Calculated properties

formula  symmetry  method  result
GaNiPt  Pnma  DFT (r2SCAN)  principal EFG component V_zz at the Ni site 1.30 ×10²¹ V/m²; EFG asymmetry parameter η at the Ni site 0.73; magnitude of the Ni quadrupole coupling constant 5.07 MHz; frequency of the uppermost Ni NQR line 2.75 MHz; principal EFG component V_zz at the Ga site 4.30 ×10²¹ V/m²; EFG asymmetry parameter η at the Ga site 0.14
BiCrO3  R-3c  r2SCAN+U  principal EFG component V_zz at the Bi site 32.7 ×10²¹ V/m²; EFG asymmetry parameter η at the Bi site 0.00; magnitude of the Bi quadrupole coupling constant 333 MHz; frequency of the uppermost Bi NQR line 55.6 MHz; principal EFG component V_zz at the Cr site 0.69 ×10²¹ V/m²; EFG asymmetry parameter η at the Cr site 0.00
ordered Ti3Ga0.75Al0.25  P4/mmm  DFT (r2SCAN)  principal EFG component V_zz at the Al site -0.27 ×10²¹ V/m²; EFG asymmetry parameter η at the Al site 0.00; magnitude of the Al quadrupole coupling constant 0.955 MHz; frequency of the uppermost Al NQR line 0.286 MHz
AsCaSY  R3m  DFT (r2SCAN)  principal EFG component V_zz at the As site 2.03 ×10²¹ V/m²; EFG asymmetry parameter η at the As site 0.00; magnitude of the As quadrupole coupling constant 15.3 MHz; frequency of the uppermost As NQR line 7.63 MHz; principal EFG component V_zz at the S site -1.30 ×10²¹ V/m²; EFG asymmetry parameter η at the S site 0.00
Cu3InO6  Cmmm  DFT (r2SCAN)  principal EFG component V_zz at the In site 15.1 ×10²¹ V/m²; EFG asymmetry parameter η at the In site 0.13; magnitude of the In quadrupole coupling constant 281 MHz; frequency of the uppermost In NQR line 46.8 MHz
Pd4Zn5Zr  P4/mmm  DFT (r2SCAN)  principal EFG component V_zz at the Zr site 2.87 ×10²¹ V/m²; EFG asymmetry parameter η at the Zr site 0.00; magnitude of the Zr quadrupole coupling constant 12.2 MHz; frequency of the uppermost Zr NQR line 3.66 MHz
InNi2Y2  P4/mbm  DFT (r2SCAN)  principal EFG component V_zz at the Y site 4.07 ×10²¹ V/m²; EFG asymmetry parameter η at the Y site 0.02; principal EFG component V_zz at the Ni site 6.50 ×10²¹ V/m²; EFG asymmetry parameter η at the Ni site 0.07; magnitude of the Ni quadrupole coupling constant 25.5 MHz; frequency of the uppermost Ni NQR line 12.7 MHz
AlGa2Ir2NiV3  Amm2  DFT (r2SCAN)  principal EFG component V_zz at the Ni site -3.94 ×10²¹ V/m²; EFG asymmetry parameter η at the Ni site 0.05; magnitude of the Ni quadrupole coupling constant 15.4 MHz; frequency of the uppermost Ni NQR line 7.71 MHz; principal EFG component V_zz at the Ga site 6.02 ×10²¹ V/m²; EFG asymmetry parameter η at the Ga site 0.36
Al2Au4Zn  Pbam  DFT (r2SCAN)  principal EFG component V_zz at the Zn site 5.74 ×10²¹ V/m²; EFG asymmetry parameter η at the Zn site 0.03; magnitude of the Zn quadrupole coupling constant 16.9 MHz; frequency of the uppermost Zn NQR line 5.08 MHz; principal EFG component V_zz at the Al site -0.66 ×10²¹ V/m²; EFG asymmetry parameter η at the Al site 0.86
Al2Ge4Mo3  C2  DFT (r2SCAN)  principal EFG component V_zz at the Al site -1.83 ×10²¹ V/m²; EFG asymmetry parameter η at the Al site 0.40; magnitude of the Al quadrupole coupling constant 6.49 MHz; frequency of the uppermost Al NQR line 1.89 MHz
AgLa6Pd5  Immm  DFT (r2SCAN)  principal EFG component V_zz at the Ag site -2.60 ×10²¹ V/m²; EFG asymmetry parameter η at the Ag site 0.19
PaRb2S6Sc2  C2/m  r2SCAN+rVV10  principal EFG component V_zz at the Rb site -6.60 ×10²¹ V/m²; EFG asymmetry parameter η at the Rb site 0.02; magnitude of the Rb quadrupole coupling constant 21.3 MHz; frequency of the uppermost Rb NQR line 10.7 MHz; principal EFG component V_zz at the Sc site 0.55 ×10²¹ V/m²; EFG asymmetry parameter η at the Sc site 0.20